Task: estimate the PBEsol on rescaled r2SCAN geometries result for a self-supporting film (orientation (100), thickness 1.35 nm) of HfN (space group Fm-3m, #225) (6-layer slab at 300 K, current in the [011] direction) (remark: not checked against measurements).
Answer: width-normalised ballistic conductance for a chemical potential shift of -0.2 eV 16.5 G₀/nm, width-normalised ballistic conductance for a chemical potential shift of -0.1 eV 16.2 G₀/nm, width-normalised ballistic conductance for a chemical potential shift of +0.1 eV 16.4 G₀/nm and width-normalised ballistic conductance for a chemical potential shift of +0.2 eV 16.6 G₀/nm

Task: estimate the HSE06 on r2SCAN geometries result for an O atom (bonded to 3 Ga; 2.35 Å from the defect) at interstitial H (charge -1; as a hydroxyl; nearest metals Ga at 2.6 Å, Ga at 2.7 Å, Ga at 2.8 Å, Ga at 2.9 Å and Ga at 3.0 Å) in amorphous In-Ga oxide (In:Ga = 1:5) (remark: such values missed their lab check; a learned potential made the glass; metals trap two of the electrons, and in HSE06 such forms are almost never as stable as charge +1; includes a lasting rearrangement of the glass).
Answer: nuclear quadrupole coupling constant C_Q of ¹⁷O 4.00 MHz

Q: What does r2SCAN+rVV10 give for BaZrO$_3$ (perovskite, 8 f.u. cell, 1 Sc in place of Zr, 1 F in place of O) (most stable configuration found, stress-free, Pm symmetry) (remark: not checked against measurements; its symmetry isn't settled)?
A: The mean barium–ligand distance is 2.956 angstrom, the shortest Ba bond length is 2.856 angstrom, the effective CN of Ba atoms is 11.8, the greatest distance of any Ba atom from its ideal site is 0.05 angstrom, the mean zirconium–ligand distance is 2.095 angstrom and the shortest Zr bond length is 1.974 angstrom.

Task: estimate the LAK with a full core hole on r2SCAN geometries result for an O atom (neighbours Ga at 1.83 Å (which has 4 O), Ga at 1.87 Å (4 O), In at 2.00 Å (5 O)) in amorphous In-Ga-Zn oxide (In:Ga:Zn = 2:3:1) (defect-free, quenched sample 4, 1 eV broadening, energy scale calibrated to ZnO's measured peak) (remark: such values missed their lab check; a learned potential made the glass).
Answer: leading-edge position of the O K-edge XAS at σ$_{abs}$ = 0.25 Mb 532.64 eV, O K-edge XAS centroid (528–548 eV) 538.85 eV, X-ray absorption peak energy E$_p$ (O K edge, 1st of 4 peaks) 535.1 eV, photon energy of O K-edge absorption peak 2 of 4 536.3 eV, photon energy at the 3rd of 4 O K-edge absorption maxima 540.3 eV and X-ray absorption peak energy E$_p$ (O K edge, 4th of 4 peaks) 543.9 eV

Task: estimate the r2SCAN result for an O atom (bonded to 1 Ga and 3 Zn; 3.36 Å from the defect) at interstitial H (charge -1; as a hydroxyl; nearest metals Ga at 2.5 Å, Zn at 2.6 Å, Zn at 2.8 Å, Zn at 2.8 Å and Ga at 3.1 Å) in amorphous Ga-Zn oxide (Ga:Zn = 1:1) (remark: not checked against measurements; a learned potential made the glass; metals trap two of the electrons; includes a lasting rearrangement of the glass; without the cell's charged background, about 0.2 eV higher per unit of positive charge; with the core hole its sign may differ).
Answer: O 1s binding energy shift without final-state effects, relative to the O average in the defect-free film -0.13 eV and initial-state contribution to the O 1s binding energy shift, referenced to the same atom with no defect present -0.73 eV

Q: What does r2SCAN molecular dynamics give for the recoil ejection of Al from the surface of reconstructed amorphous Al$_2$O$_3$ with F (outward kick perpendicular to the surface on the Al atom (3 Al-O plus 1 Al-F surface bonds, 2.74 Å below the top atom), 1.11 nm² supercell at 0 K) (remark: not checked against measurements; it probably comes clear as an ion, and the cost of making it neutral is counted; a learned potential made the glass; from the kinematics of one elastic head-on hit from behind, so not a sputtering threshold)?
A: The He ion energy required to give the threshold recoil in a head-on elastic collision is 44.9 eV, the Ne ion energy required to give the threshold recoil in a head-on elastic collision is 20.6 eV, the Ar ion energy required to give the threshold recoil in a head-on elastic collision is 21.0 eV, the Kr ion energy required to give the threshold recoil in a head-on elastic collision is 27.4 eV, the Xe ion energy required to give the threshold recoil in a head-on elastic collision is 35.7 eV and the threshold electron energy for knock-on ejection is 207 keV.

Task: estimate the ωB97M-V/C-PCM//B3LYP-D4 result for the aqueous cleavage of the Ge-Ge bond of Ge(GeH3)2(OH)-GeH3 (a cluster model of germanium) by OH⁻ with N(CH3)4⁺ (3 further explicit waters, etchant at 1 mol/L, its parts already together, direct path with no adduct) (remark: this method missed its lab check; the change with temperature is unreliable; ωB97M-V's barriers for Ge and SiGe are far above those from measured etch rates).
Answer: base-10 logarithm of the per-bond Eyring rate in s⁻¹ at 80 °C and a pre-associated etchant concentration of 1 mol L⁻¹ 0.0

Q: What does optB88-vdW//rev-vdW-DF2 give for TaBr$_5$ on Al-terminated Al$_3$Ta(110) with 7.2 preadsorbed CH$_3$ per nm² (slab area 1.4 × 10⁻¹⁴ cm² per cell) (remark: the same calculation in rev-vdW-DF2 missed its lab check on clean surfaces; an adsorbed state may be short-lived; the layer has a lower arrangement that the search missed; it binds differently on the clean surface)?
A: The change in adsorbate binding energy from the clean surface (positive = weakened, negative = strengthened) is 1.71 eV.

Task: estimate the HSE06 result for the Nb-In pair ($\mathrm{Nb_{Sn}}$–$\mathrm{In_{Sn}}$) in rutile SnO$_2$ (space group P4$_2$/mnm, #136) (charge +1, spin 1/2, about Cs symmetry, nucleus: In with 6 O at 2.09 to 2.28 Å, part of the defect, 2.28 Å from the atom with the most spin).
Answer: NQCC of ¹¹⁵In 224 MHz, η$_{EFG}$ 0.60, N↑ − N↓ in the atom's Voronoi cell -0.005 electrons, s-projected spin magnetization within the atom's PAW sphere -0.002 electrons, l = 1 component of the spin population in the atom's PAW sphere -0.004 electrons and N$_d$↑ − N$_d$↓ in the atom's PAW sphere -0.001 electrons

Q: What does r2SCAN+rVV10//rev-vdW-DF2 give for the reaction TiCpCl3(g) + 7 SiH2I2(g) → TiSi2(s) + 7/2 SiI4(g) + 3/2 SiCl2(g) + 5/2 C2H2(g) + 7 H2(g) (remark: this method missed its lab check, putting depositions too far uphill)?
A: The reaction energy without zero-point or thermal corrections is 8.98 eV, the Gibbs free energy of reaction at 200 °C and 1 bar partial pressure of each gas is 4.94 eV, the Gibbs free energy of reaction at 300 °C and 1 bar partial pressure of each gas is 4.21 eV and the Gibbs free energy of reaction at 400 °C and 1 bar partial pressure of each gas is 3.46 eV.

Q: What does harmonic transition-state theory on optB88-vdW//rev-vdW-DF2 give for SiH$_3$N(CH$_3$)$_2$* → N(CH$_3$)$_2$* + SiH$_3$* on Mo(111) (remark: the same calculation in rev-vdW-DF2 missed its lab check on barriers; it probably has a faster way to split; no saddle was found on the path)?
A: The log10 of the forward rate constant in s⁻¹ at 200 °C is 8.7, the log10 of the forward rate constant in s⁻¹ at 300 °C is 9.5, the log10 of the forward rate constant in s⁻¹ at 400 °C is 10.0, the log₁₀(k_−1/s⁻¹), reverse step, per site with θ = 1 for each reacting adsorbate, T = 300 °C is -1.6 and the log₁₀ of the surface reaction probability per collision from the gas phase at 300 °C is 0.0.

Q: What does HSE06 on r2SCAN geometries give for a Zn atom (with a share of the trapped electrons; neighbours O at 2.02, 2.02 and 2.03 Å; nearest metal Ga at 2.43 Å; 2.66 Å from the defect) at interstitial H (charge -1; as a hydroxyl; nearest metals Ga at 2.3 Å, Ga at 2.4 Å, Ga at 2.6 Å, Zn at 2.7 Å and Ga at 3.1 Å) in a-GaZnO (Ga:Zn = 5:1) (remark: such values missed their lab check; a learned potential made the glass; metals trap two of the electrons)?
A: The zinc-67 quadrupolar coupling C_Q is -22.2 MHz and the quadrupolar asymmetry is 0.19.

Task: estimate the LAK on r2SCAN geometries result for a Zn atom (bonded to 4 O; 3.19 Å from the defect) at an O vacancy (charge +2; the missing O was bonded to 2 In and 1 Zn; nearest metals In at 2.1 Å, Zn at 2.2 Å, In at 2.3 Å, Zn at 2.6 Å and Zn at 3.2 Å) in a-InZnO (In:Zn = 1:2) (remark: such values missed their lab check; a learned potential made the glass).
Answer: zinc-67 quadrupolar coupling C_Q -21.7 MHz

Q: What does rev-vdW-DF2 give for carbon ingress at the Ni/Si-terminated (111) face of NiSi (lattice setting b < a < c, 1.3 × 10¹⁴ C atoms/cm², initial state the most stable site at depth ≤ 2.15 Å, final state the most stable site at depth 2.15–4.3 Å) (remark: not checked against measurements; a host atom moved far off its site; not the effective barrier, as the route passes a lower minimum that would trap the atom)?
A: The saddle-point energy relative to the initial site, ZPE not included is 1.15 eV.

Q: What does rev-vdW-DF2 give for RhCl(CO)$_2$* scission to Rh(CO)$_2$* + Cl* on Si-terminated RhSi (011) (MnP structure type, axis convention b < a < c) precovered by 12.6 H nm⁻² (slab area 1.58 × 10⁻¹⁴ cm² per cell) (remark: this method missed its lab check on clean surfaces' barriers; the layer rearranges into a higher form than its reference, and a lower one may exist)?
A: The apparent activation energy relative to the gas-phase reactant is -2.04 eV and the E$_{TS}$(covered) − E$_{TS}$(clean), both relative to the gas phase is 1.31 eV.

Q: What does transition-state theory on r2SCAN+rVV10 with PBEsol's prefactor give for a single Ti adatom at a close-packed step on vicinal Rh(100) (remark: this method missed its lab check on barriers; the program warned about an electronic state; the slab's magnetism may be an artefact)?
A: The terrace diffusion hop rate per path at 25 °C is 0.59 s⁻¹, the terrace diffusion hop rate per path at 100 °C is 210 s⁻¹, the terrace diffusion hop rate per path at 250 °C is 160000 s⁻¹ and the terrace diffusion hop rate per path at 400 °C is 6.5e+06 s⁻¹.

Q: What does harmonic transition-state theory on rev-vdW-DF2 give for the reaction Al(N(CH3)2)(iPr-amd)* → Al(iPr-amd)* + N(CH3)2* on Al/Cu-terminated η2-CuAl(001) (axes b < c < a) (iPr-amd: N,N'-diisopropylacetamidinate) (remark: this method missed its lab check on barriers)?
A: The log10 of the forward rate constant in s⁻¹ at 200 °C is 3.2, the log10 of the forward rate constant in s⁻¹ at 300 °C is 5.2, the log10 of the forward rate constant in s⁻¹ at 400 °C is 6.5 and the log₁₀(k_−1/s⁻¹), reverse step, per site with θ = 1 for each reacting adsorbate, T = 300 °C is 8.8.

Task: estimate the optB88-vdW//rev-vdW-DF2 result for the reaction Ru(cymene)(chd)* → Ru(chd)* + cymene* on Ru(10-15) precovered with 11.8 H per nm² (1.69 nm² cell, chd: 1,3-cyclohexadiene, cymene: p-cymene) (remark: the same calculation in rev-vdW-DF2 missed its lab check on clean surfaces' barriers; an adsorbate's ring lies on the surface, and has nearly left its metal; an adsorbed state may be short-lived; it may split as it lands; the barrier may be far too high, as the path may not begin at the reactant's lowest pose; the barrier may be far too high, as the top wasn't joined to the reactant; no saddle, as the path falls straight to the products).
Answer: forward barrier on the proposed reaction coordinate, measured from the adsorbed reactant 0.24 eV

Q: What does rev-vdW-DF2 give for an ordered monolayer of the carboxylic acid C13H23F3O2 (R-COOH → RCOO* + H*, R = 12,12,12-trifluorododecyl, H* on a surface anion) on pristine (110) surface of rutile TiO$_2$ (remark: this kind of calculation missed its lab check; sensitive to the slab's thickness; at one density or more, not every molecule is bonded to the surface; at one density or more, protons moved, so the layer isn't quite the equation's product)?
A: The packing density with the lowest energy per molecule among 2.61, 3.49 and 3.92 is 2.61 molecules/nm².

Task: estimate the r2SCAN result for Re (space group P6$_3$/mmc, #194) (tensile loading in the [2-1-10] direction, uniaxial stress state) (remark: in r2SCAN the structure is unstable, or nearly so, even before it's strained; the structure may change to another form before the highest stress).
Answer: volume strain ε$_V$ in tension at ε = 15.6% 3.1 %, volume strain ε$_V$ in tension at ε = 16.2% 3.1 % and volume strain ε$_V$ in tension at ε = 17.5% 3.0 %

Task: estimate the HSE06 result for the Li-Cu pair ($\mathrm{Li_{Zn}}$–$\mathrm{Cu_{Zn}}$) in wurtzite ZnO (space group P6$_3$mc, #186) (charge 0, spin 1, about Cs symmetry, nucleus: Cu with 4 O at 1.85 to 1.92 Å, part of the defect and with the most spin) (remark: transition-metal guests' couplings missed their lab check; much of the isotropic part may be the PAW potential's error; the orbital term is left out, and may be large).
Answer: copper-63 hyperfine interaction along the principal axis of weakest coupling -213 MHz, ⁶³Cu principal hyperfine coupling constant (intermediate in magnitude) -254 MHz, ⁶³Cu hyperfine A-tensor eigenvalue with the largest absolute value -360 MHz and core-polarization contribution to the isotropic hyperfine coupling constant of ⁶³Cu -149 MHz

Q: What does ωB97X-D3(BJ) give for gaseous RuH(SH)(CO)3?
A: The molecular dipole moment is 1.58 D.

Task: estimate the dielectric-dependent range-separated hybrid r2SCAN result for C on S's site beside C on S's site across the layer in free-standing monolayer 2H-WS2 (remark: such values missed their lab check).
Answer: (0/+) level relative to the valence band maximum 0.19 eV, donor ionization energy (0/+) 2.74 eV, ε(+1/0) − E$_{vac}$ -6.24 eV, acceptor ionization energy (-/0) 1.36 eV, (-/0) level's depth below the conduction band minimum 1.57 eV and ε(0/-1) − E$_{vac}$ -5.08 eV

Task: estimate the r2SCAN-D4/SMD//B3LYP-D4 result for Si–O bond scission in Si(OH)$_3$-OSiH$_3$, a molecular model of SiO$_2$, via acidic hydrolysis with H$_3$O⁺ in water (4 additional explicit water molecules, 1 M etchant, associative mechanism) (remark: this method missed its lab check; probably too high, as the hydronium must stay beside the bond).
Answer: Gibbs free energy of association of the separated reactants into the reactant complex at 25 °C 19.7 kJ/mol, Gibbs free energy of the first intermediate (adduct) relative to the separated reactants at 25 °C 59.0 kJ/mol, Gibbs free energy of the second intermediate (adduct) relative to the separated reactants at 25 °C 76.7 kJ/mol, ΔG of TS3 vs. separated reactants (Si-O bond breaking, 2 H transfers, 25 °C) 74.9 kJ/mol and Gibbs free energy change from the separated reactants to the product complex at 25 °C 36.1 kJ/mol